{"formula": "TaC/AlN/GaN heterostructure under −2.4% strain with an 11-monolayer barrier and In in channel monolayer 3", "xc": "PBEsol", "remark": "planes in order from the GaN", "2DEG sheet density [10¹²/cm²]": 18.1, "barrier height (mean) [eV]": 2.14, "buckling height of the least buckled nitride plane [angstrom]": 0.60, "electron gas depth [angstrom]": 5.76, "intersubband spacing [eV]": 1.17}
{"formula": "TiC/AlN (14 ML)/GaN at −2.4% strain with In in channel layer 2", "xc": "LDA", "remark": "planes in order from the GaN", "2DEG sheet density [10¹²/cm²]": 20.1, "barrier height (mean) [eV]": 2.48, "buckling height of the least buckled nitride plane [angstrom]": 0.58, "electron gas depth [angstrom]": 3.48, "intersubband spacing [eV]": 1.10}